{"compound": "thermal ALD recipe for NiSi2 that doses Ni(Me-amd)2 and then SiH2I2 onto the Si-terminated NiSi2(111) substrate", "system": "doses: 10 Pa for 2 s then 100 Pa for 10 s, with 5 s purges, Me-amd: N,N'-dimethylacetamidinate", "method": "a mean-field microkinetic model on rev-vdW-DF2 (worse than guessing on published processes)", "remark": "this model missed its lab check; growth from the precursor alone may be false; the precursor already loosens a ligand as it lands; the model has no sink for the precursor's carbon, so any that stays limits growth; saturation is unsure, as dense layers rebuild the surface; self-limited growth, off the film's composition, with solid C favoured; not yet steady", "net Ni growth per cycle at 300 °C [atoms/nm²]": 0.29, "net Si growth per cycle at 300 °C [atoms/nm²]": 0.0058}
{"compound": "NiSi thermal ALD with alternating Ni(CH2CHCH2)2 and Si3H8 pulses, Ni(CH2CHCH2)2 first, on NiSi(111) with mixed Ni–Si termination", "system": "doses: 10 Pa for 2 s then 100 Pa for 10 s, with 5 s purges", "method": "a mean-field microkinetic model on r²SCAN+rVV10//rev-vdW-DF2 (worse than guessing on published processes)", "remark": "this model missed its lab check; growth from the precursor alone may be false; the model has no sink for the precursor's carbon, so any that stays limits growth; no growth of NiSi, with solid C favoured; that may be false, as this functional puts deposition too far uphill; not yet steady", "net Ni growth per cycle at 200 °C [atoms/nm²]": 0.034, "net Si growth per cycle at 200 °C [atoms/nm²]": 0.018}